crystal; system; functional; remark; result
A-lanthanum(III) oxide; Ag-for-La substitution (AgLa), in the growth that favours it most; r2SCAN with HSE06 band edges; further charges may be stable; defect formation enthalpy with the Fermi energy at midgap 0.52 eV
chalcopyrite magnesium germanium diarsenide; Mg antisite on the Ge site (MgGe), in the growth that favours it most; r2SCAN with HSE06 band edges; further charges may be stable; "formation energy at the VBM for charge state -1 2.32 eV; formation energy at the VBM for charge state -2 2.81 eV"